Calculated properties

Zn2GaAl3 in Pmmm, under 3 GPa pressure | WC | DOS within ~0.2 eV of E_F: 0.373 states/eV per atom
GePbCSn in R3m | MACE-MPA-0 (machine-learned potential) (remark: doubtful: it includes the strain energy of another functional's geometry) | E_form: 0.73 eV atom⁻¹
GeS, sheet | rSCAN (remark: doubtful: it relaxed to a cell whose proportions differ from the given one's by over 8%; without LO-TO splitting) | maximum zone-center phonon frequency (no LO-TO splitting): 362 1/cm
In3GaSe4 in I-42m, uniaxially strained by +1.5% along [001] | PBEsol | average volume per atom: 25.7 Å3/atom
lithium zinc nitride in F-43m, (110) in-plane biaxial strain of +0.8% | PBEsol | lowest zone-center optical phonon frequency (negative if imaginary): 324.9 1/cm
Sn3SiO8 in Cmmm | PBEsol | average volume per atom: 11.0 Å3/atom
Cd5HgSe3Te3 in Cm, +0.5% uniaxial strain along [100] | PBEsol | elastic strain energy: 0.060 meV atom⁻¹ | uniaxial stress (+ tensile, − compressive): 0.171 GPa
InGa3Se3S in P3m1, (0001) in-plane biaxial strain of -1% | PBE+D3(BJ) | calculated band gap: 0.93 eV
VSnS4 in Cmmm, under 1.5 GPa pressure | PBEsol | DOS within ~0.2 eV of E_F: 0.378 states/eV per atom | spin polarization near the Fermi level: 62.52 % | maximum local spin moment: 1.086 Bohr magnetons
Cd2Zn3S3Te2 in R3m, (11-20) in-plane biaxial strain of -0.5% | CHGNet 0.3.0+D3(BJ) (machine-learned potential) | elastic strain energy: 0.138 meV atom⁻¹ | average in-plane stress (tensile positive): -0.175 GPa
zinc monoxide, under biaxial strain of +1.5% in the (0001) plane, other dimensions fixed | PBE+D3(BJ) | calculated band gap: 0.72 eV; vs experiment: unstrained ZnO (wurtzite, P63mc): band gap = 3.37 eV (bulk)
Cd2AsI in R-3m, (10-10) in-plane biaxial strain of +1% | PBEsol | lattice parameter a: 4.123 Å | c lattice constant: 21.22 Å | crystallographic density D_x: 6.740 g cm⁻³ | average distance from each atom to its closest neighbor: 2.857 Å | smallest first-neighbour distance of iodine: 3.188 Å | longest center-to-vertex distance in the I coordination polyhedron: 3.253 Å